r2SCAN+rVV10 gives Cd4TeSe3 (space group Pmm2) an electrons per atom (filled shells, Cd 4d) of 10, a band centre from the valence band top (filled shells, Cd 4d) of -8.15 eV, an electrons per atom (filled shells, Te 5s) of 1.9, a band centre from the valence band top (filled shells, Te 5s) of -10.67 eV, an electrons per atom (filled shells, Te 5p) of 5.1 and a band centre from the valence band top (filled shells, Te 5p) of -1.83 eV. r²SCAN predicts that Heusler SnTiRu$_2$ (space group No. 225) has an electrons per atom (filled shells, Ru 4d) of 7.5, a band centre from the valence band top (filled shells, Ru 4d) of -3.09 eV, an electrons per atom (filled shells, Ti 3d) of 2.7, a band centre from the valence band top (filled shells, Ti 3d) of -3.04 eV, an electrons per atom (filled shells, Sn 5s) of 1.2 and a band centre from the valence band top (filled shells, Sn 5s) of -9.35 eV. r²SCAN predicts that CaPd4In2Ga (space group R-3m) has an electrons per atom (filled shells, Ga 4s) of 1.1, a band centre from the Fermi level (filled shells, Ga 4s) of -7.29 eV, an electrons per atom (filled shells, Ga 4p) of 2.1 and a band centre from the Fermi level (filled shells, Ga 4p) of -4.00 eV. r²SCAN predicts that rhombohedral Ti$_3$CrS$_6$ (space group No. 148) has an electrons per atom (filled shells, Cr 3d) of 4.8, a band centre from the Fermi level (filled shells, Cr 3d) of -2.70 eV, an electrons per atom (filled shells, Ti 3d) of 2.8, a band centre from the Fermi level (filled shells, Ti 3d) of -3.26 eV, an electrons per atom (filled shells, S 3p) of 4.6 and a band centre from the Fermi level (filled shells, S 3p) of -4.07 eV. r²SCAN predicts that cubic GaIrGe (space group No. 216) has an electrons per atom (filled shells, Ge 4s) of 1.4, a band centre from the Fermi level (filled shells, Ge 4s) of -9.05 eV, an electrons per atom (filled shells, Ge 4p) of 2.5 and a band centre from the Fermi level (filled shells, Ge 4p) of -4.22 eV. r²SCAN predicts that orthorhombic Au$_2$Ag$_4$Pd (space group No. 65) has an electrons per atom (filled shells, Pd 4d) of 9.5, a band centre from the Fermi level (filled shells, Pd 4d) of -2.03 eV, an electrons per atom (filled shells, Ag 4d) of 9.9, a band centre from the Fermi level (filled shells, Ag 4d) of -4.56 eV, an electrons per atom (filled shells, Au 5d) of 9.8 and a band centre from the Fermi level (filled shells, Au 5d) of -4.06 eV. r2SCAN+rVV10 predicts that BiIn4Te3 (space group I4/mmm) has an electrons per atom (filled shells, Bi 6s) of 1.7, a band centre from the Fermi level (filled shells, Bi 6s) of -10.83 eV, an electrons per atom (filled shells, Bi 6p) of 3.3, a band centre from the Fermi level (filled shells, Bi 6p) of -2.65 eV, an electrons per atom (filled shells, In 5s) of 1.4 and a band centre from the Fermi level (filled shells, In 5s) of -4.92 eV. r²SCAN predicts that orthorhombic CuPtLaCa (space group No. 38) has an electrons per atom (filled shells, Cu 3d) of 9.8 and a band centre from the Fermi level (filled shells, Cu 3d) of -2.99 eV.